Calculated properties

| Compound | Symmetry | Case | Theory | Remark | Result |
|---|---|---|---|---|---|
| ZnAl | P4/mmm | (110) surface, 7.9 Å film | SOGGA | - | work function φ 4.50 eV |
| Ga5SnP2As2Sb2 | Cm | far pair | DFT-HSE06 | doubtful: it includes the strain energy of another functional's geometry | pair interaction energy E_int (negative values indicate attraction) -0.109 eV |
| Sn2BiSbSe6 | R3 | - | rev-vdW-DF2 | - | volume 28.9 A^3/atom |
| Mn2Ga2Si | - | (0001) film, about 10 Å thick (on the ordered crystal's own axes), with Al for the outermost Ga | DFT-r2SCAN | - | electronic density of states near the Fermi level (within about 0.2 eV) 0.498 states/eV per atom; DOS spin polarization near E_F -47.07 %; highest spin magnetic moment among all atomic sites 3.437 μB |
| MnAgIn2Se4 | I-42m | neutral point defect V_{In}, supercell size: 32 atoms | DFT-r2SCAN | - | electronic density of states near the Fermi level (within about 0.4 eV) 0.138 states/eV per atom; DOS spin polarization near E_F -22.72 %; total magnetization of the cell 19.48 μB; highest spin magnetic moment among all atomic sites 4.407 μB |
| rock-salt MnN | Fm-3m | point defect F_{N}, 1 out of 16 | TM | not the ground state | electronic density of states near the Fermi level (within about 0.4 eV) 0.550 states/eV per atom; DOS spin polarization near E_F 14.20 %; total magnetization of the cell 55.44 μB; highest spin magnetic moment among all atomic sites 3.442 μB |
| TaMoS2Se2 | P3m1 | neutral point defect Mo_{i}, supercell size: 36 atoms | optB88-vdW | doubtful: the cells may differ in a second way, such as a distortion that only some of them made, so their differences needn't come from the stated change | electronic density of states near the Fermi level (within about 0.4 eV) 0.430 states/eV per atom |
| 4H-Ge | - | point defect Cd_{Ge} (site 2 of 2), 1 out of 72 | MACE-MPA-0 (machine-learned potential) | - | substitution energy E_sub 0.81 eV |
| K2AgAuZrTe4 | C222 | - | SCAN+rVV10 | - | reciprocal of the direction-averaged inverse hole effective mass 0.682 m_e; formation energy referenced to the C222 phases of K2Ag2ZrTe4 and K2Au2ZrTe4 1.430 meV per atom |
| ZrWTi3C5 | R3m | point defect Lu_{Zr}, 1 out of 4 | DFT-r2SCAN | - | electronic density of states near the Fermi level (within about 0.4 eV) 0.228 states/eV per atom |
| MgCdHgS3 | P3m1 | point defect Ga_{Hg} (site 2 of 2), 1 out of 6 | DFT-HSE06 | - | calculated HOMO-LUMO energy gap ΔE_HL 0.000 eV |
| ordered Sr0.5Ca0.5O | P4/mmm | point defect N_{O} (next to 2 Ca and 4 Sr), 1 out of 16 | vdW-DF-C09 | - | total magnetization of the cell 1 μB; highest spin magnetic moment among all atomic sites 0.691 μB |